## InGaAlSb3 (P3m1), +1% uniaxial strain along [1-100]
PBEsol results
lattice constant a: 4.458 Å
lattice constant c: 10.84 Å
density: 5.171 g/cm³
mean distance to the nearest neighbour: 2.682 Å
shortest distance from Ga to its first shell of neighbours: 2.659 Å
longest distance from Ga to its first shell of neighbours: 2.699 Å

## Mg3CdZn2O6 (P3m1), at p = 2.5 GPa
PBEsol results
volume: 9.9 Å³/atom

## V3InO6 (R3), at the lattice parameters of V3GaO6
PBE results
mean distance to the nearest neighbour: 1.774 Å
mean distance from the In site to its 3 nearest neighbours: 2.128 Å

## W4S7Se (Pm), +1% axial strain along [010] at fixed cross-section
PBE+D3(BJ) results
calculated smallest direct gap: 1.402 eV